First-principles data

compound  space group  functional  remark  result
TaCrGe  P-62m  r²SCAN  metallic, and in good metals electrons carry most of the heat  bulk-to-shear modulus ratio 1.71; speed of sound (longitudinal) 5.00 km s⁻¹; shear-wave speed cs 2.86 km s⁻¹; average elastic wave velocity vm 3.18 km s⁻¹; Debye temperature (ΘD) 382 K; amorphous limit of the lattice thermal conductivity 0.97 W m⁻¹ K⁻¹
BaCu2Se2  Fddd  r²SCAN shifted to the HSE06 gap  -  n (E ∥ a, λ = 589 nm) 3.23; refractive index for 589 nm light polarised parallel to the b-axis 3.23; real part of the refractive index for E ∥ c at 589 nm 3.85